First-principles data

Within rev-vdW-DF2 + harmonic transition-state theory, F migration toward the interior of Al3Sc at its Al/Sc-terminated (111) facet (1.1 F atoms/nm², from the lowest-energy site within 2.15 Å below the surface to the lowest-energy site at a depth of 2.15–4.3 Å) (remark: not checked against measurements) is found to have a log₁₀ rate constant (s⁻¹) at 200 °C of 7.8, a log₁₀ rate constant (s⁻¹) at 300 °C of 8.6 and a log₁₀ rate constant (s⁻¹) at 400 °C of 9.2.
Within ωB97M-V/SMD//B3LYP-D4 with no outer waters, Zr(OH)4(H2O)2 + C4H6O6 = Zr(C4H3O6)(OH)(H2O)3 + 2 H2O (aqueous) (ligand, in any protonation state: L-tartrate) (remark: not checked against measurements, and ωB97M-V/SMD's mean absolute error on binding constants is 8.1 log units) is found to have a log K_eq at 25 °C of 11.7 and a standard reaction free energy ΔG° at 25 °C of -66.6 kJ mol⁻¹.
The reaction Ru(dmbd)(CO)3 → Ru(dmbd)(CO)2* + CO* (Ru(dmbd)(CO)3 = tricarbonyl(2,3-dimethylbutadiene)ruthenium) at a full inhibitor layer of butylphosphonic acid (bound by BuPO3H2 → PC4H10O3* + ½ H2; 5.4 per nm²), less one molecule per cell, on clean Cu(111) (1.48 nm² supercell) was studied in r²SCAN+rVV10 (remark: not checked against measurements; a higher saddle may lie on the way; the inhibitors move aside, over an unknown barrier; the reference layer relaxed to a lower form; the top may be a constrained point on the way into the layer), where its apparent barrier (transition state vs. separated reactants) equals 1.68 eV.
Within r²SCAN with HSE06 band edges, B on O's site in ferroelectric LiTaO3 (space group R3c) (with the pure elements as reservoirs) (remark: an unsure finite-size correction; not checked against measurements) is found to have a defect formation energy at mid-gap of 1.17 eV and a thermodynamically stable charge state at E_F = E_VBM + E_g/2 of 5 e.
the neutral complex [VOF2(H2O)3] in water (octahedral, S = 1/2) was studied in B3LYP-D4/C-PCM with 12 explicit outer waters, where its mean V–F bond distance equals 1.917 Å, its average vanadium–oxo bond length equals 1.590 Å, its mean V–O(water) bond distance equals 2.188 Å, its number of hydrogen bonds donated to outer-sphere water molecules equals 4 and its n_HB accepted from outer-shell waters equals 5.
Within scalar-relativistic r²SCAN, an isolated pair of neutral Ge and La atoms (lowest electronic state found, spin-unrestricted) is found to have a ⟨S²⟩(R = 0.3 Å) of 0.75, a ⟨S²⟩(R = 0.35 Å) of 0.75, a ⟨S²⟩(R = 0.4 Å) of 0.75, a ⟨S²⟩(R = 0.45 Å) of 0.75, a ⟨S²⟩(R = 0.5 Å) of 0.75 and a ⟨S²⟩(R = 0.6 Å) of 15.75.
Within transition-state theory on optB88-vdW//r²SCAN+rVV10, Mo(CO)6 adsorbed on a full inhibitor layer of CF3COOH (bound by CF3COOH → C2OF3* + O* + ½ H2; 3.4 per nm²), less one molecule per cell, on bare W(110) (1.48 nm² cell, gas at 10 Pa) (remark: not checked against measurements; the adsorbed precursor has a lower state, perhaps behind a barrier; with estimated vibrations) is found to have a log10 of the equilibrium fractional coverage by the intact molecule at 250 °C, ignoring reactions of -5.6.
The recoil ejection of O from the surface of α-quartz SiO2(0001) with 9.7 geminal silanols per nm² (kick along the outward normal to the O atom, which has 2 O-Si bonds to the surface and lies 1.51 Å below the highest atom, 1.44 nm² cell at 0 K, one trajectory after a recoil of 12.93 eV) was studied in r²SCAN molecular dynamics, where its pull-back force on O at 58.15 fs equals 0.45 eV/Å, its pull-back force on O at 74.65 fs equals 0.03 eV/Å and its pull-back force on O at 92.65 fs equals -0.01 eV/Å.
Within ωB97M-V/SMD//B3LYP-D4 with no outer waters, the aqueous conversion of [Ru(HO2)(OH)3(H2O)2] (octahedral, triplet, ligand bound by 1 O, protonated at O) to [Ru(HO2)(OH)3(H2O)] (trigonal bipyramidal, singlet, ligand bound by 1 O, protonated at O) (balanced by liquid water; ligand, in any protonation state: peroxide) (remark: not checked against measurements) is found to have a standard ΔG at 25 °C of -1.6 kJ mol⁻¹.
O on an inner site of N in free-standing monolayer WSi2N4 was studied in HSE (remark: one charge is never the lowest in HSE06 (negative U); such values missed their lab check), where its trap level E_t − E_v (+/0) equals 1.89 eV, its trap depth E_c − E_t (+/0) equals 0.75 eV, its ε(+1/0) vs. vacuum equals -3.59 eV, its trap level E_t − E_v (0/−) equals 1.84 eV, its trap depth E_c − E_t (0/−) equals 0.79 eV and its ε(0/-1) vs. vacuum equals -3.64 eV.
Within r²SCAN, a Ga atom (bonded to 4 O; 3.39 Å from the defect) at interstitial H (charge -1; as H on metal; nearest metals Ga at 1.7 Å, Ga at 2.0 Å, Ga at 2.5 Å, Zn at 2.9 Å and Ga at 3.1 Å) in amorphous Ga-Zn oxide (Ga:Zn = 5:1) (remark: not checked against measurements; a learned potential made the glass; usually not the lowest form at this charge; without the cell's charged background, about 0.2 eV higher per unit of positive charge; with the core hole its sign may differ) is found to have an initial-state Ga 1s core-level shift (CLS) from the mean Ga binding energy in the defect-free film of -0.05 eV and an initial-state chemical shift of the Ga 1s XPS binding energy from the same atom's defect-free value of -0.25 eV.
Within rev-vdW-DF2, CH3NCH2 on the Ni/Si-terminated NiSi(010) surface (b < a < c setting) is found to have a change in zero-point energy upon adsorption of 0.08 eV, a net Bader charge of the adsorbate of -1.26 e, a Δφ on adsorption at 1.16 nm² per adsorbate of -0.55 eV and a harmonic ν_max of the adsorbate of 3003 1/cm.
monoclinic P21/c HfO2 with 3.12% cation-site Mg doping and 1.56% of O sites vacant for charge compensation (in-plane lattice fixed to the polar phase's (111) plane at +3% biaxial strain, most stable orientation of this phase, one Hf31MgO63 special quasirandom structure) was studied in GGA-PBEsol (remark: not checked against measurements), where its energy referenced to the polar Pca21 film equals -56.6 meV per formula unit.
Within r²SCAN, the 11 non-hydroxyl O atoms (those within 4 Å of the defect) at interstitial H (charge +1; as a hydroxyl; nearest metals Zn at 2.4 Å, Zn at 2.6 Å, In at 2.7 Å, In at 2.9 Å and Zn at 3.0 Å) in amorphous In-Ga-Zn oxide (In:Ga:Zn = 5:1:6) (remark: not checked against measurements; a learned potential made the glass; without the cell's charged background, about 0.2 eV higher per unit of positive charge) is found to have a mean initial-state O 1s core-level shift (CLS) in binding energy vs. the same atoms without the defect of 0.10 eV.
An O atom (neighbours Ga at 1.80 Å (which has 4 O), Zn at 1.86 Å (4 O), In at 2.18 Å (6 O); 2.37 Å from the defect) at interstitial H (charge 0; as H on metal; nearest metals Zn at 1.9 Å, In at 2.7 Å, Ga at 2.9 Å, Ga at 3.2 Å and In at 3.2 Å) in a-InGaZnO4 was studied in HSE06 on r²SCAN geometries (remark: a learned potential made the glass; the structure isn't a minimum in HSE06; this form is never the stable one in HSE06), where its local s spin magnetization inside the PAW sphere equals 0.005 electrons and its on-site p spin magnetisation within the PAW radius equals 0.117 electrons.
Cl on Ni's site in Ni5Al3 (space group Cmmm) (the 4e Ni site, with the a axis shorter than b) was studied in LAK + defect scattering theory (remark: not checked against measurements), where its orientationally averaged specific residual resistivity (dilute limit) equals 45.7 μΩ cm per at.%.
Within CCSD(T)//ωB97X-D3(BJ), the gas-phase dissociative electron attachment e⁻ + ZrCl3(NHMe) → ZrCl3 + NHMe⁻ (remark: not checked against measurements) is found to have a thermodynamic threshold (T = 0 K) of 3.67 eV.
fluorine substituting for oxygen in amorphous indium gallium oxide with In:Ga = 3:1 (replacing O that was bonded to In at 2.15, 2.16, 2.17 and 2.21 Å, Fermi energy at the conduction band edge, with respect to ½F2 and ½O2) was studied in r²SCAN (remark: a learned potential made the glass; not checked against measurements; one site in one model; in a larger cell the conduction band may take its electrons), where its defect formation energy E^f[X^q] for q = -1 equals 0.95 eV.
the aqueous conversion of [ZrF2(OH)3(H2O)]⁻ (octahedral, singlet) to [ZrF2(OH)3]⁻ (trigonal bipyramidal, singlet) (balanced by liquid water) was studied in r²SCAN-D4/SMD//B3LYP-D4 with no outer waters (remark: not checked against measurements), where its standard ΔG at 25 °C equals 5.5 kJ mol⁻¹.
C_{Al} in ordered Sc0.125Al0.875N (space group Cm) (ordered compound, not a random alloy, Wyckoff site 2a, 4 × N at d_avg = 1.91 Å) was studied in DD-RSH-CAM (remark: a charge may not be stable; this method missed its lab check), where its trap level E_t − E_v (−/2−) equals 5.59 eV, its trap depth E_c − E_t (−/2−) equals 0.43 eV, its trap level E_t − E_v (2−/3−) equals 5.72 eV and its trap depth E_c − E_t (2−/3−) equals 0.29 eV.
Within r²SCAN+rVV10, HfO2, tetragonal, S.G. P42/nmc (on a (001) polar-phase template at +1% epitaxial strain, each phase in its own minimum-energy orientation) (remark: this method missed its lab check) is found to have an energy referenced to the polar Pca21 film of 86.4 meV per formula unit.
Within ωB97M-V//ωB97X-D3(BJ), the gas-phase formation of GaHF2 and BH2F from GaF3 and BH3 via ligand exchange (remark: not checked against measurements) is found to have a molar reaction enthalpy Δ_rH at T = 298 K of -99.4 kJ mol⁻¹, a free enthalpy of reaction Δ_rG at 100 °C and 1 bar of -106.7 kJ mol⁻¹, a free enthalpy of reaction Δ_rG at 200 °C and 1 bar of -108.5 kJ mol⁻¹, a free enthalpy of reaction Δ_rG at 300 °C and 1 bar of -110.3 kJ mol⁻¹ and a free enthalpy of reaction Δ_rG at 400 °C and 1 bar of -112.0 kJ mol⁻¹.
Within r²SCAN-D4//PBE0-D3(BJ), the gas-phase reaction Zn(acac)2 + H2O → Zn(OH)(acac) + Hacac (acac: acetylacetonato) (remark: not checked against measurements) is found to have a ΔH(298 K) of reaction of 92.7 kJ mol⁻¹.
Within r²SCAN+rVV10, Cl_S adjacent to V_S in the same S plane, free-standing 2H-MoS2 single layer (remark: not checked against measurements) is found to have a neutral-defect formation energy versus Cl2(g) and α-S of 3.42 eV.